DFT results

Crystal & Symmetry & Theory & Result \\
\hline
Pd₈GaSe₂ & No. 2 & r2SCAN meta-GGA & unscreened plasma frequency 3.30 eV; RMS Fermi velocity 3.86 ×10⁵ m/s; ρ_0 × λ 18.6 ×10⁻¹⁶ Ω m²; plasma frequency along the direction where it is lowest 2.83 eV; Drude plasma energy (maximum over directions) 3.61 eV; resistivity–mean free path product along the best axis 16.0 ×10⁻¹⁶ Ω m² \\
Sc₈Ni₂Pt & No. 12 & r2SCAN meta-GGA & unscreened plasma frequency 1.64 eV; RMS Fermi velocity 1.75 ×10⁵ m/s; ρ_0 × λ 34.4 ×10⁻¹⁶ Ω m²; plasma frequency along the direction where it is lowest 1.19 eV; Drude plasma energy (maximum over directions) 1.98 eV; resistivity–mean free path product along the best axis 23.9 ×10⁻¹⁶ Ω m² \\
Ce₂OsN₃ & No. 71 & r2SCAN meta-GGA & unscreened plasma frequency 3.45 eV; RMS Fermi velocity 3.41 ×10⁵ m/s; ρ_0 × λ 15.2 ×10⁻¹⁶ Ω m²; plasma frequency along the direction where it is lowest 0.75 eV; Drude plasma energy (maximum over directions) 5.39 eV; resistivity–mean free path product along the best axis 6.65 ×10⁻¹⁶ Ω m² \\
Ca₂Pd₄Ge₃Si & No. 115 & r2SCAN meta-GGA & unscreened plasma frequency 5.33 eV; RMS Fermi velocity 6.88 ×10⁵ m/s; ρ_0 × λ 12.2 ×10⁻¹⁶ Ω m²; plasma frequency along the direction where it is lowest 3.63 eV; Drude plasma energy (maximum over directions) 6.00 eV; resistivity–mean free path product along the best axis 9.34 ×10⁻¹⁶ Ω m² \\
YMoB₃ & No. 11 & r2SCAN meta-GGA & unscreened plasma frequency 3.39 eV; RMS Fermi velocity 5.10 ×10⁵ m/s; ρ_0 × λ 22.9 ×10⁻¹⁶ Ω m²; plasma frequency along the direction where it is lowest 3.00 eV; Drude plasma energy (maximum over directions) 3.93 eV; resistivity–mean free path product along the best axis 18.0 ×10⁻¹⁶ Ω m² \\
NbVAl & No. 62 & r2SCAN meta-GGA & unscreened plasma frequency 2.29 eV; RMS Fermi velocity 1.94 ×10⁵ m/s; ρ_0 × λ 19.4 ×10⁻¹⁶ Ω m²; plasma frequency along the direction where it is lowest 2.10 eV; Drude plasma energy (maximum over directions) 2.61 eV; resistivity–mean free path product along the best axis 15.2 ×10⁻¹⁶ Ω m² \\
Mg₄Pt₇Ge₆ & No. 229 & r2SCAN meta-GGA & unscreened plasma frequency 2.91 eV; RMS Fermi velocity 4.55 ×10⁵ m/s; ρ_0 × λ 28.6 ×10⁻¹⁶ Ω m² \\
La₄Ge₂C & No. 64 & r2SCAN meta-GGA & unscreened plasma frequency 0.65 eV; RMS Fermi velocity 2.78 ×10⁵ m/s; ρ_0 × λ 337 ×10⁻¹⁶ Ω m²; plasma frequency along the direction where it is lowest 0.30 eV; Drude plasma energy (maximum over directions) 0.80 eV; resistivity–mean free path product along the best axis 225 ×10⁻¹⁶ Ω m² \\